InGaZnO4 in a low-density amorphous state at 4.75 g/cm³, Zn atom (bonded to 3 O; 3.25 Å from the defect) at an O vacancy holding one H (charge +1; as H on metal; the missing O was bonded to 2 In and 1 Zn; nearest metals In at 1.7 Å, In at 2.4 Å, Ga at 3.1 Å, Zn at 3.3 Å and In at 3.6 Å)
functional: LAK on r2SCAN geometries
remark: such values missed their lab check; a learned potential made the glass
⁶⁷Zn NQCC (C_Q): 57.5 MHz

interstitial O in amorphous In-Ga-Zn oxide (In:Ga:Zn = 2:3:1), charge -1, with O bonded to Ga at 1.88 Å, In at 2.17 Å, In at 2.35 Å
functional: r2SCAN
remark: a learned potential made the glass; a lower form of another sort isn't counted
q_Bader of that O: -0.92 e

H3PO4-promoted aqueous hydrolysis of the Si–H bond in a SiH(SiH3)2-H cluster representing silicon, direct mechanism with no adduct intermediate, 3 additional explicit waters, etchant concentration 1 mol/L
functional: r2SCAN-D4/SMD//B3LYP-D4
remark: this method missed its lab check
relative Gibbs energy of the pre-reactive complex (25 °C, separated reactants as zero): 26.9 kJ/mol
transition-state Gibbs energy with respect to the separated reactants at 25 °C (Si-O bond forming, Si-H bond breaking, 4 hydrogen transfers): 115.2 kJ/mol
ΔG(separated reactants → product complex) at 25 °C: -15.4 kJ/mol

bare Ru(0001) versus amorphous SiO2 with 4.1 OH per nm², initial uptake of TaCl5 with no inhibitor, precursor at 10 Pa
functional: transition-state theory on r2SCAN+rVV10 (no better than guessing on published processes)
remark: this method missed its lab check on sticking probabilities; first steps on ideal surfaces, not a film's selectivity; one patch of a glass that a learned potential made; the slab has a lower form; this approach missed its lab check on selectivity; uptake on Ru(0001) may be too high
log10 of the uptake selectivity for Ru(0001) over SiO2 (ratio of rates) at 250 °C: 0.0
log10 of the uptake selectivity for Ru(0001) over SiO2 (ratio of rates) at 400 °C: 0.2
log10 of the uptake selectivity for Ru(0001) over SiO2 (ratio of rates) at 550 °C: 0.4

H-terminated Si0.5Ge0.5(100)-(2×1) surface with one H per dimer atom, etch step (*Ge)Ge(OH)3 + H2O(g) → *GeH + Ge(OH)4(g) (H2O breaking the last Ge-Ge back bond; once the site has reacted with 2 H2O), 1.22 nm² supercell
functional: r2SCAN+rVV10
remark: one random arrangement of the alloy
ZPE(TS) − ZPE(adsorbed state): -0.01 eV
zero-point energy correction to the transition-state energy, relative to the separated reactants: 0.10 eV
ZPE correction to E_ads before reaction: 0.1 eV
ZPVE correction to ΔE_rxn (separated products relative to separated reactants): -0.03 eV

heavily silicon-doped GaN (P63mc, 6.25% of the nitrogen replaced, 2.7×10²¹ dopant atoms/cm³), periodic charge-neutral doping, pristine r2SCAN lattice constants, SOC not included
functional: TASK on r2SCAN geometries
remark: not checked against measurements; the valence band edge is ill-defined
theoretical mean energy of the lowest majority-spin impurity band in the gap (above the valence band edge): 0.050 eV
theoretical bottom of the lowest majority-spin impurity band in the gap (above the valence band edge): -0.62 eV
theoretical top of the lowest majority-spin impurity band in the gap (above the valence band edge): 0.65 eV
electron filling of the lowest-lying majority-spin impurity band within the bandgap: 100 %
share on Si of the lowest majority-spin impurity band in the gap: 20 %
share on Si's neighbors of the lowest majority-spin impurity band in the gap: 31 %

TMA on the clean Cu2O(111) surface, non-dissociative adsorption, θ = 0.81 nm⁻²
functional: r2SCAN+rVV10
remark: not checked against measurements; counts from the monomer, though the vapour can be largely dimers; at best metastable, as a reacted form is lower in r2SCAN+rVV10
adsorption energy, negative when adsorption is favourable: -2.42 eV

α-cristobalite SiO2(101) with 4.9 single silanols per nm², C atom (in C4H11OSi; bonded to 2 H, O and C) of the adsorbed product of the step O-H* + SiMe3(OEt) → O-SiMe2(OEt)* + CH4, coverage 0.61 per nm²
functional: r2SCAN ΔSCF on r2SCAN+rVV10 geometries
remark: its lab check passed, but had no case like this; the product may have lower forms
C 1s XPS binding energy referred to the vacuum level of the surface before adsorption and calibrated to a single measured peak: 292.67 eV

OH-terminated m-HfO2(-111) (terminal OH: 2.3 nm⁻², bridging OH: 2.3 nm⁻²), C atom (bonded to 2 H and 2 C; C-C 1.53 to 1.54 Å) of intact adsorbed BuPO3H2, adsorption density 0.76 nm⁻²
functional: r2SCAN ΔSCF on r2SCAN+rVV10 geometries
remark: not checked against measurements; at best metastable, as a reacted form is lower
core-level C 1s binding-energy shift (relative to C bonded to 2 H and 2 C in gaseous BuPO3H2, 1.52 and 1.53 Å from its heavy neighbours): -0.63 eV
initial-state part of the C 1s shift (relative to C bonded to 2 H and 2 C in gaseous BuPO3H2, 1.52 and 1.53 Å from its heavy neighbours): 0.26 eV
final-state (screening) part of the C 1s shift (relative to C bonded to 2 H and 2 C in gaseous BuPO3H2, 1.52 and 1.53 Å from its heavy neighbours): -0.89 eV

unsupported 5-cation-layer (111) slab cleaved from ferroelectric o-Hf0.5Zr0.5O2 (Pca21), pristine surfaces, applied biaxial strain +3%, c-axis polarization, Hf and Zr occupying alternate cation planes
functional: r2SCAN on r2SCAN+rVV10 geometries
remark: not checked against measurements
excess energy of the equally strained parent bulk over the zero-strain bulk monoclinic polymorph (P21/c): 104.6 meV per cation
vacuum level on the side the polarization points toward minus that on the opposite side: -0.53 eV

aqueous equilibrium [Bi(C3H4N2)(H2O)7]³⁺ ⇌ [Bi(C3H4N2)(OH)(H2O)5]²⁺ + H2O + H⁺, ligand, in any protonation state: imidazole
functional: r2SCAN-D4/SMD//B3LYP-D4 with 12 explicit outer waters
remark: the same calculation in ωB97M-V/SMD missed its lab check; the method's mean absolute error on like measurements is 2.6 log units
acid dissociation exponent at 25 °C: 0.4

zincblende ZnO with 25% Ca cation substitution, no applied stress, one SQS realization with cell contents Zn36Ca12O48
functional: HSE06 on r2SCAN+rVV10 geometries
remark: not checked against measurements
total energy relative to the wurtzite structure: 49.3 meV per formula unit